DFT-PBEsol run on SiO2(101) (α-cristobalite, 4.9 single silanols/nm²), band of the antisymmetric Si-Cl stretch of Cl bonded to Si (2 modes per cell) at the reacting site after the step O-H* + Si(nPr)Cl3 → O-SiCl3* + C3H8, supercell cross-section 1.6 nm² (remark: not checked against measurements; the product may have lower forms) finished: infrared intensity (per cell, field normal to the surface) = 2.0 km/mol